Compound, System, Method, Remark, Result
amorphous InGaZnO4 generated with a cooling rate of 3 K/ps, "Ga atom (bonded to 5 O; 3.92 Å from the defect) (the lower in coupling of 2 such) at interstitial H (charge -1; as H on metal; nearest metals Ga at 1.7 Å, Zn at 1.9 Å, Ga at 2.4 Å, Ga at 2.6 Å and Ga at 3.2 Å)", LAK on r²SCAN geometries, such values missed their lab check; a learned potential made the glass; usually not the lowest form at this charge, ⁷¹Ga C_Q -22.6 MHz
amorphous In-Ga-Zn oxide (In:Ga:Zn = 1:4:1), "Ga atom (bonded to 4 O at 1.81 to 1.87 Å), defect-free, quenched sample 1", r²SCAN with semicore states, such values missed their lab check; a learned potential made the glass, ⁷¹Ga C_Q 20.4 MHz
amorphous In-Ga-Zn oxide (In:Ga:Zn = 1:3:2), "Ga atom (bonded to 4 O at 1.82 to 1.87 Å), defect-free, quenched sample 5", r2SCAN meta-GGA, such values missed their lab check; a learned potential made the glass, ⁷¹Ga C_Q 14.6 MHz; quadrupolar asymmetry parameter η_Q 0.87
amorphous In-Ga-Zn oxide (In:Ga:Zn = 2:1:1), "Ga atom (bonded to 4 O; 3.93 Å from the defect) at interstitial H (charge -1; as H on metal; nearest metals Zn at 1.7 Å, In at 2.0 Å, Ga at 2.7 Å, In at 3.2 Å and In at 3.3 Å)", LAK on r²SCAN geometries, such values missed their lab check; a learned potential made the glass; usually not the lowest form at this charge, ⁷¹Ga C_Q -19.5 MHz
amorphous In-Ga-Zn-O (In:Ga:Zn = 4:2:3), "Ga atom (bonded to 4 O at 1.81 to 1.87 Å), quenched, defect-free, sample ID 3", HSE06 on r²SCAN geometries, such values missed their lab check; a learned potential made the glass, ⁷¹Ga C_Q 8.9 MHz
amorphous Ga-Zn oxide (Ga:Zn = 5:1), "Ga atom (bonded to 4 O; 2.99 Å from the defect) at interstitial H (charge -1; as H on metal; nearest metals Ga at 1.6 Å, Ga at 2.1 Å, Ga at 3.0 Å, Ga at 3.1 Å and Zn at 3.3 Å)", r2SCAN meta-GGA, such values missed their lab check; a learned potential made the glass; usually not the lowest form at this charge; includes a lasting rearrangement of the glass, ⁷¹Ga C_Q 14.7 MHz; quadrupolar asymmetry parameter η_Q 0.09
amorphous In-Ga-Zn-O (In:Ga:Zn = 5:1:6), "Ga atom (bonded to 4 O; 3.78 Å from the defect) at interstitial H (charge +1; as a hydroxyl; nearest metals Zn at 2.6 Å, Ga at 2.7 Å, Zn at 2.8 Å, Zn at 2.8 Å and In at 2.9 Å)", HSE06 on r²SCAN geometries, "such values missed their lab check; a learned potential made the glass; the sign means little, as η is near 1", ⁷¹Ga C_Q 25.0 MHz
amorphous Ga2O3, "Ga atom (bonded to 5 O; 3.68 Å from the defect) at an O vacancy holding two H (charge +2; as one H on metal and a hydroxyl; the missing O was bonded to 3 Ga; nearest metals Ga at 1.8 Å, Ga at 1.8 Å, Ga at 2.6 Å, Ga at 3.1 Å and Ga at 3.5 Å)", LAK on r²SCAN geometries, such values missed their lab check; a learned potential made the glass, ⁷¹Ga C_Q -17.3 MHz
non-crystalline In-Ga oxide of metal composition In:Ga = 1:1, "Ga atom (bonded to 4 O; 2.51 Å from the defect) at interstitial H (charge -1; as H on metal; nearest metals Ga at 1.6 Å, Ga at 2.5 Å, Ga at 2.5 Å, In at 2.9 Å and Ga at 3.2 Å)", LAK on r²SCAN geometries, such values missed their lab check; a learned potential made the glass; usually not the lowest form at this charge, ⁷¹Ga C_Q -23.5 MHz
non-crystalline In-Ga oxide of metal composition In:Ga = 1:5, "Ga atom (bonded to 4 O at 1.85 to 1.89 Å) (the higher in coupling of 2 such), quenched, defect-free, sample ID 2", LAK on r²SCAN geometries, such values missed their lab check; a learned potential made the glass, ⁷¹Ga C_Q 21.0 MHz
amorphous In-Ga-Zn-O (In:Ga:Zn = 3:1:1), "Ga atom (bonded to 4 O; 3.44 Å from the defect) at an O vacancy holding one H (charge +1; as H on metal; the missing O was bonded to 2 In and 2 Zn; nearest metals Zn at 1.8 Å, In at 2.2 Å, Zn at 2.6 Å, In at 3.1 Å and Ga at 3.1 Å)", LAK on r²SCAN geometries, such values missed their lab check; a learned potential made the glass, ⁷¹Ga C_Q 9.7 MHz
amorphous In-Ga-Zn-O (In:Ga:Zn = 1:2:1), "Ga atom (bonded to 4 O at 1.81 to 1.89 Å), quenched, defect-free, sample ID 1", r²SCAN with semicore states, such values missed their lab check; a learned potential made the glass, ⁷¹Ga C_Q 23.4 MHz
amorphous In-Ga-Zn oxide (In:Ga:Zn = 1:1:2), "Ga atom (bonded to 4 O at 1.80 to 1.86 Å), defect-free, quenched sample 5", HSE06 on r²SCAN geometries, such values missed their lab check; a learned potential made the glass, ⁷¹Ga C_Q -13.8 MHz
amorphous In-Ga-Zn-O (In:Ga:Zn = 2:3:1), "Ga atom (bonded to 4 O; 3.52 Å from the defect) at an O vacancy (charge +2; the missing O was bonded to 1 In and 2 Ga; nearest metals Ga at 2.2 Å, In at 2.3 Å, Ga at 2.4 Å, Ga at 3.4 Å and Zn at 3.5 Å)", LAK on r²SCAN geometries, such values missed their lab check; a learned potential made the glass, ⁷¹Ga C_Q 9.3 MHz
amorphous In-Ga-Zn-O (In:Ga:Zn = 4:1:1), "Ga atom (bonded to 5 O; 3.87 Å from the defect) at an O vacancy (charge +2; the missing O was bonded to 3 In and 1 Zn; nearest metals In at 2.3 Å, In at 2.4 Å, In at 2.4 Å, Zn at 2.7 Å and Ga at 3.6 Å)", HSE06 on r²SCAN geometries, such values missed their lab check; a learned potential made the glass; includes a lasting rearrangement of the glass, ⁷¹Ga C_Q -12.2 MHz
non-crystalline Ga-Zn oxide of metal composition Ga:Zn = 2:1, "Ga atom (bonded to 4 O at 1.80 to 1.89 Å) (the higher in coupling of 2 such), quenched, defect-free, sample ID 2", r2SCAN meta-GGA, "such values missed their lab check; a learned potential made the glass; the sign means little, as η is near 1", ⁷¹Ga C_Q -11.0 MHz; quadrupolar asymmetry parameter η_Q 0.96